{"formula": "Ga2Al5", "sg": "C2/c", "xc": "DFT-r2SCAN", "unscreened plasma energy of free electrons [eV]": 10.25, "least unscreened plasma energy over polarisations [eV]": 9.85, "lowest plasmon [eV]": 15.02, "plasmonic quality −ε1/ε2 at 633 nm": 2.5, "sunlight absorbed by an opaque piece [%]": 8, "daylight through a 10 nm film [%]": 7}
{"formula": "NbPd9Sn2", "sg": "P4/mmm, no. 123", "xc": "DFT-r2SCAN", "unscreened plasma energy of free electrons [eV]": 2.36, "least unscreened plasma energy over polarisations [eV]": 1.90, "plasmonic quality −ε1/ε2 at 633 nm": 0.04, "sunlight absorbed by an opaque piece [%]": 37, "daylight through a 10 nm film [%]": 14, "width of hyperbolic range [eV]": 0.00}
{"formula": "Zn2In3Ga4", "sg": "C2/m, no. 12", "xc": "DFT-r2SCAN", "unscreened plasma energy of free electrons [eV]": 7.71, "least unscreened plasma energy over polarisations [eV]": 7.08, "lowest plasmon [eV]": 12.35, "plasmonic quality −ε1/ε2 at 633 nm": 1.9, "sunlight absorbed by an opaque piece [%]": 13, "daylight through a 10 nm film [%]": 12}
{"formula": "Ta2RhPt", "sg": "Cmmm, no. 65", "xc": "DFT-r2SCAN", "unscreened plasma energy of free electrons [eV]": 6.90, "least unscreened plasma energy over polarisations [eV]": 6.85, "lowest plasmon [eV]": 14.20, "sunlight absorbed by an opaque piece [%]": 37, "daylight through a 10 nm film [%]": 14, "width of hyperbolic range [eV]": 0.00}
{"formula": "Sc3PdAuIn3", "sg": "P-6", "xc": "DFT-r2SCAN", "unscreened plasma energy of free electrons [eV]": 4.02, "least unscreened plasma energy over polarisations [eV]": 3.00, "lowest plasmon [eV]": 12.35, "plasmonic quality −ε1/ε2 at 633 nm": 0.22, "sunlight absorbed by an opaque piece [%]": 39, "daylight through a 10 nm film [%]": 27}
{"formula": "Y3RhPt2", "sg": "Cmmm, no. 65", "xc": "DFT-r2SCAN", "unscreened plasma energy of free electrons [eV]": 6.07, "least unscreened plasma energy over polarisations [eV]": 5.99, "lowest plasmon [eV]": 10.70, "plasmonic quality −ε1/ε2 at 633 nm": 0.48, "sunlight absorbed by an opaque piece [%]": 38, "daylight through a 10 nm film [%]": 42}
{"formula": "MgRh4Zn2Sn", "sg": "P4/mmm, no. 123", "xc": "DFT-r2SCAN", "unscreened plasma energy of free electrons [eV]": 5.65, "least unscreened plasma energy over polarisations [eV]": 5.59, "lowest plasmon [eV]": 18.05, "sunlight absorbed by an opaque piece [%]": 42, "daylight through a 10 nm film [%]": 26, "width of hyperbolic range [eV]": 0.00}
{"formula": "SrRhPb", "sg": "C2/m, no. 12", "xc": "DFT-r2SCAN", "unscreened plasma energy of free electrons [eV]": 3.34, "least unscreened plasma energy over polarisations [eV]": 1.86, "lowest plasmon [eV]": 10.98, "plasmonic quality −ε1/ε2 at 633 nm": 0.28, "sunlight absorbed by an opaque piece [%]": 46, "daylight through a 10 nm film [%]": 35}
{"formula": "EuCuSb", "sg": "P63/mmc, no. 194", "xc": "DFT-r2SCAN", "unscreened plasma energy of free electrons [eV]": 1.55, "least unscreened plasma energy over polarisations [eV]": 0.83, "lowest plasmon [eV]": 12.86, "sunlight absorbed by an opaque piece [%]": 60, "daylight through a 10 nm film [%]": 20, "width of hyperbolic range [eV]": 0.00}
{"formula": "La3Mg2Ge4", "sg": "C2/m", "xc": "DFT-r2SCAN", "unscreened plasma energy of free electrons [eV]": 2.36, "least unscreened plasma energy over polarisations [eV]": 1.61, "lowest plasmon [eV]": 13.43, "sunlight absorbed by an opaque piece [%]": 50, "daylight through a 10 nm film [%]": 22, "width of hyperbolic range [eV]": 0.02}
{"formula": "Ni2IrPd", "sg": "R-3m, no. 166", "xc": "DFT-r2SCAN", "unscreened plasma energy of free electrons [eV]": 5.60, "least unscreened plasma energy over polarisations [eV]": 4.33, "plasmonic quality −ε1/ε2 at 633 nm": 0.77, "sunlight absorbed by an opaque piece [%]": 24, "daylight through a 10 nm film [%]": 18, "width of hyperbolic range [eV]": 0.00}
{"formula": "Ca2Mg3Cu4", "sg": "C2/m", "xc": "DFT-r2SCAN", "unscreened plasma energy of free electrons [eV]": 5.11, "least unscreened plasma energy over polarisations [eV]": 4.35, "lowest plasmon [eV]": 10.73, "plasmonic quality −ε1/ε2 at 633 nm": 1.6, "sunlight absorbed by an opaque piece [%]": 24, "daylight through a 10 nm film [%]": 39}
{"formula": "Ca2Pt6ZnB", "sg": "R-3m, no. 166", "xc": "DFT-r2SCAN", "unscreened plasma energy of free electrons [eV]": 3.98, "least unscreened plasma energy over polarisations [eV]": 3.37, "sunlight absorbed by an opaque piece [%]": 45, "daylight through a 10 nm film [%]": 23, "width of hyperbolic range [eV]": 0.00, "mean interband ε2 from 800 to 2500 nm": 23}
{"formula": "ThSc3Ru4", "sg": "R-3m, no. 166", "xc": "DFT-r2SCAN", "unscreened plasma energy of free electrons [eV]": 3.84, "least unscreened plasma energy over polarisations [eV]": 3.76, "lowest plasmon [eV]": 12.09, "sunlight absorbed by an opaque piece [%]": 43, "daylight through a 10 nm film [%]": 26, "width of hyperbolic range [eV]": 0.00}
{"formula": "BaNi6As2", "sg": "P4/mmm", "xc": "DFT-r2SCAN", "unscreened plasma energy of free electrons [eV]": 3.11, "least unscreened plasma energy over polarisations [eV]": 2.31, "lowest plasmon [eV]": 12.75, "plasmonic quality −ε1/ε2 at 633 nm": 0.47, "sunlight absorbed by an opaque piece [%]": 41, "daylight through a 10 nm film [%]": 35}
{"formula": "Cu8AuSe6", "sg": "R-3", "xc": "DFT-r2SCAN", "unscreened plasma energy of free electrons [eV]": 2.40, "least unscreened plasma energy over polarisations [eV]": 1.60, "lowest plasmon [eV]": 16.73, "sunlight absorbed by an opaque piece [%]": 63, "daylight through a 10 nm film [%]": 45, "width of hyperbolic range [eV]": 0.00}
{"formula": "CoSnSe3", "sg": "P21/m, no. 11", "xc": "r²SCAN+rVV10", "unscreened plasma energy of free electrons [eV]": 1.78, "least unscreened plasma energy over polarisations [eV]": 1.10, "lowest plasmon [eV]": 19.12, "sunlight absorbed by an opaque piece [%]": 53, "daylight through a 10 nm film [%]": 27, "width of hyperbolic range [eV]": 0.07}
{"formula": "Sc4TiAu5", "sg": "P4/mmm, no. 123", "xc": "DFT-r2SCAN", "unscreened plasma energy of free electrons [eV]": 5.27, "least unscreened plasma energy over polarisations [eV]": 5.03, "lowest plasmon [eV]": 11.92, "plasmonic quality −ε1/ε2 at 633 nm": 0.52, "sunlight absorbed by an opaque piece [%]": 41, "daylight through a 10 nm film [%]": 56}
{"formula": "Ni3RuSi2", "sg": "Pmc21, no. 26", "xc": "DFT-r2SCAN", "unscreened plasma energy of free electrons [eV]": 1.76, "least unscreened plasma energy over polarisations [eV]": 1.68, "lowest plasmon [eV]": 21.84, "sunlight absorbed by an opaque piece [%]": 46, "daylight through a 10 nm film [%]": 24, "width of hyperbolic range [eV]": 0.00}
{"formula": "Fe4Ir2AlSi", "sg": "P-4m2", "xc": "DFT-r2SCAN", "unscreened plasma energy of free electrons [eV]": 4.81, "lowest plasmon [eV]": 20.60, "plasmonic quality −ε1/ε2 at 633 nm": 0.02, "sunlight absorbed by an opaque piece [%]": 43, "daylight through a 10 nm film [%]": 19, "width of hyperbolic range [eV]": 0.00}
{"formula": "Y3Mg4Cu2", "sg": "C2/m, no. 12", "xc": "DFT-r2SCAN", "unscreened plasma energy of free electrons [eV]": 3.42, "least unscreened plasma energy over polarisations [eV]": 2.99, "lowest plasmon [eV]": 11.67, "plasmonic quality −ε1/ε2 at 633 nm": 0.52, "sunlight absorbed by an opaque piece [%]": 35, "daylight through a 10 nm film [%]": 31}
{"formula": "Fe2Ni", "sg": "Immm, no. 71", "xc": "DFT-r2SCAN", "unscreened plasma energy of free electrons [eV]": 6.83, "least unscreened plasma energy over polarisations [eV]": 6.56, "lowest plasmon [eV]": 12.30, "plasmonic quality −ε1/ε2 at 633 nm": 0.09, "sunlight absorbed by an opaque piece [%]": 34, "daylight through a 10 nm film [%]": 20}
{"formula": "ZrNbHgC", "sg": "P-3m1, no. 164", "xc": "DFT-r2SCAN", "unscreened plasma energy of free electrons [eV]": 3.79, "least unscreened plasma energy over polarisations [eV]": 2.26, "lowest plasmon [eV]": 15.71, "sunlight absorbed by an opaque piece [%]": 46, "daylight through a 10 nm film [%]": 26, "width of hyperbolic range [eV]": 0.00}
{"formula": "Ni2RhCu", "sg": "P4/mmm", "xc": "DFT-r2SCAN", "unscreened plasma energy of free electrons [eV]": 6.24, "least unscreened plasma energy over polarisations [eV]": 5.83, "plasmonic quality −ε1/ε2 at 633 nm": 0.80, "sunlight absorbed by an opaque piece [%]": 26, "daylight through a 10 nm film [%]": 19, "width of hyperbolic range [eV]": 0.00}
{"formula": "Fe2Rh", "sg": "P-3m1", "xc": "DFT-r2SCAN", "unscreened plasma energy of free electrons [eV]": 4.64, "least unscreened plasma energy over polarisations [eV]": 4.51, "plasmonic quality −ε1/ε2 at 633 nm": 0.08, "sunlight absorbed by an opaque piece [%]": 39, "daylight through a 10 nm film [%]": 21, "width of hyperbolic range [eV]": 0.00}
{"formula": "FeRu3O6", "sg": "Cmmm", "xc": "r²SCAN+U", "unscreened plasma energy of free electrons [eV]": 3.14, "least unscreened plasma energy over polarisations [eV]": 2.30, "lowest plasmon [eV]": 2.30, "width of clear window above plasmon [eV]": 0.00, "sunlight absorbed by an opaque piece [%]": 58, "daylight through a 10 nm film [%]": 64}
{"formula": "NbAuB", "sg": "Cmcm, no. 63", "xc": "DFT-r2SCAN", "unscreened plasma energy of free electrons [eV]": 4.89, "least unscreened plasma energy over polarisations [eV]": 3.53, "lowest plasmon [eV]": 17.28, "sunlight absorbed by an opaque piece [%]": 41, "daylight through a 10 nm film [%]": 25, "width of hyperbolic range [eV]": 0.00}
{"formula": "ZrRhCu4", "sg": "F-43m, no. 216", "xc": "DFT-r2SCAN", "unscreened plasma energy of free electrons [eV]": 3.71, "lowest plasmon [eV]": 14.11, "sunlight absorbed by an opaque piece [%]": 40, "daylight through a 10 nm film [%]": 15, "mean interband ε2 from 800 to 2500 nm": 42}
{"formula": "LaY4Mg", "sg": "P4/mmm", "xc": "DFT-r2SCAN", "unscreened plasma energy of free electrons [eV]": 2.59, "least unscreened plasma energy over polarisations [eV]": 1.37, "lowest plasmon [eV]": 11.23, "plasmonic quality −ε1/ε2 at 633 nm": 0.08, "sunlight absorbed by an opaque piece [%]": 43, "daylight through a 10 nm film [%]": 26}
{"formula": "Y6Au2Se3S", "sg": "C2/m, no. 12", "xc": "DFT-r2SCAN", "unscreened plasma energy of free electrons [eV]": 2.74, "least unscreened plasma energy over polarisations [eV]": 2.18, "lowest plasmon [eV]": 12.46, "plasmonic quality −ε1/ε2 at 633 nm": 0.14, "sunlight absorbed by an opaque piece [%]": 54, "daylight through a 10 nm film [%]": 48}
{"formula": "TaV3Ga2", "sg": "C2/m", "xc": "DFT-r2SCAN", "unscreened plasma energy of free electrons [eV]": 2.31, "least unscreened plasma energy over polarisations [eV]": 2.23, "lowest plasmon [eV]": 19.10, "sunlight absorbed by an opaque piece [%]": 42, "daylight through a 10 nm film [%]": 19, "width of hyperbolic range [eV]": 0.00}
{"formula": "Pd2AuAl3", "sg": "P4/mmm, no. 123", "xc": "DFT-r2SCAN", "unscreened plasma energy of free electrons [eV]": 7.77, "least unscreened plasma energy over polarisations [eV]": 7.32, "lowest plasmon [eV]": 18.01, "plasmonic quality −ε1/ε2 at 633 nm": 0.14, "sunlight absorbed by an opaque piece [%]": 30, "daylight through a 10 nm film [%]": 28}